{"formula": "TiNb₂AlC₃", "sg": "R3m, No. 160", "xc": "mBEEF", "average DOS within approximately ±0.4 eV of the Fermi level [states/eV per atom]": 0.426}
{"formula": "AlB₂ (aluminium diboride)", "sg": "P6/mmm, No. 191", "case": "O_{B} center, 6.25% O", "xc": "vdW-DF2", "average DOS within approximately ±0.4 eV of the Fermi level [states/eV per atom]": 0.138}
{"formula": "Pt₂CuAl", "sg": "P4/mmm, No. 123", "case": "Ga_{Cu} center, 1 in 8", "xc": "r2SCAN", "average DOS within approximately ±0.4 eV of the Fermi level [states/eV per atom]": 0.211}
{"formula": "IrNi₃CuAl₅", "sg": "P4mm, No. 99", "xc": "HSE12s", "average DOS within approximately ±0.4 eV of the Fermi level [states/eV per atom]": 0.237}